DFT results

| Compound | Space group | Functional | Volume [Å³ per atom] |
|---|---|---|---|
| CrRu$_{3}$ | P6$_{3}$/mmc | LDA | 12.6 |